Simulation summary

Compound & System & Functional & Remark & Result \\
\hline
bare anatase TiO2(101) & O atom (bonded to N) of intact adsorbed N2O, coverage 0.86 per nm² & r2SCAN ΔSCF on r2SCAN+rVV10 geometries & not checked against measurements & initial-state part of the O 1s shift (relative to O bonded to N in gaseous N2O) 0.80 eV \\
SiO$_{2}$-on-Si$_{3}$N$_{4}$ structure & O atom (bonded to 1 Si at 1.64 Å and 1 As at 1.83 Å with an angle of 110°; bonded to the added As; 0.9 Å into the amorphous Si3N4 from the interface) at a Si dangling bond (backed by two N and one O) with As in place of the Si (charge -1; spin moment 1 μB; 0.1 Å into the amorphous Si3N4 from the interface) in a stack & PBEsol ΔSCF on HSE06 geometries & atoms' shifts narrowly missed their lab check; one small model of the interface; includes this model's interface dipole & initial-state part of the O 1s shift (relative to the mean line inside the amorphous SiO2 without the defect) -0.83 eV; final-state (screening) part of the O 1s shift (relative to the mean line inside the amorphous SiO2 without the defect) -1.27 eV \\
bare hexagonal La$_{2}$O$_{3}$(0001) surface & surface O atom (bonded to H and 3 La; 0.5 Å above the adsorbate-free surface's top heavy atom) beside reacted H2S (split into SH (on La) and H (on O)), surface coverage 0.83 nm⁻² & r2SCAN ΔSCF on r2SCAN+rVV10 geometries & its lab check passed, but had no case like this; the substrate's O line converged slowly; other products may be lower & initial-state part of the O 1s shift (relative to the substrate's own line) 1.48 eV \\
SiO$_{2}$ (nitrided) on SiC (4H polytype, polar planes) & O atom (bonded to 2 Si at 1.65 Å with an angle of 134°; 1.5 Å from the defect's centre; 0.9 Å into the amorphous SiO2 from the interface at the Si face (0001) of 4H-SiC) at an O vacancy with added H (charge 0; spin moment 1 μB; 1.6 Å into the amorphous SiO2 from the interface at the Si face (0001) of 4H-SiC) in a stack & PBEsol ΔSCF on HSE06 geometries & atoms' shifts narrowly missed their lab check; one small model of the interface; a lower structure may be missing & initial-state part of the O 1s shift (relative to the same atom without the defect) -0.01 eV; final-state (screening) part of the O 1s shift (relative to the same atom without the defect) -0.07 eV \\
α-cristobalite SiO$_{2}$ (101) with silanol number α$_{OH}$ = 4.9 nm⁻² (single silanols) & O atom (in H3O2Si; bonded to H and O; accepting an H bond from O, donating an H bond to O) of the adsorbed product of the step O-SiH3* + H2O2 → O-SiH2(OOH)* + H2 (earlier: SiH3(NiPr2) binds at O-H and loses NiPr2 as HNiPr2), surface coverage 0.61 nm⁻² & r2SCAN ΔSCF on r2SCAN+rVV10 geometries & its lab check passed, but had no case like this; the product may have lower forms & initial-state part of the O 1s shift (relative to the substrate's own line) 1.47 eV \\
ZrO$_{2}$($\bar{1}$11) (monoclinic, hydroxylated, bridging OH at 4.5 nm⁻²) & O atom (bonded to H and O, and to Zr of the surface; donating an H bond to O) of intact adsorbed H2O2, surface coverage 0.75 nm⁻² & r2SCAN ΔSCF on r2SCAN+rVV10 geometries & not checked against measurements; at best metastable, as a reacted form is lower; a bond of the surface opens & initial-state part of the O 1s shift (relative to O bonded to H and O in gaseous H2O2) -0.31 eV \\
H-terminated Si(110) (one H per top-layer Si atom) & O atom (bonded to Ru; one of 2 alike) of intact adsorbed RuO4, surface coverage 0.80 nm⁻² & r2SCAN ΔSCF on r2SCAN+rVV10 geometries & not checked against measurements; at best metastable, as a reacted form is lower; a bond of the surface opens & initial-state part of the O 1s shift (relative to O bonded to Ru in gaseous RuO4) -1.03 eV \\
SiO2 on Si(001) under 1.5% biaxial tension & O atom (bonded to 2 Si at 1.62 to 1.69 Å with an angle of 154°; 2.2 Å from the defect's centre; 1.9 Å into the Si from the interface) at a Si vacancy (charge -1; spin moment 1 μB; 2.1 Å into the Si from the interface) in a stack & PBEsol ΔSCF on HSE06 geometries & atoms' shifts narrowly missed their lab check; one small model of the interface; atoms move off their sites & initial-state part of the O 1s shift (relative to the same atom without the defect) -0.76 eV; final-state (screening) part of the O 1s shift (relative to the same atom without the defect) -0.16 eV \\
bare (111) surface of cubic bixbyite In$_{2}$O$_{3}$ & surface O atom (bonded to In, and to Cl of the adsorbate; 0.8 Å above the adsorbate-free surface's top heavy atom) beside reacted ClF3 (split into ClF2 (on In and O) and F (on In)), surface coverage 0.56 nm⁻² & r2SCAN ΔSCF on r2SCAN+rVV10 geometries & its lab check passed, but had no case like this; other products may be lower & initial-state part of the O 1s shift (relative to the substrate's own line) 2.13 eV \\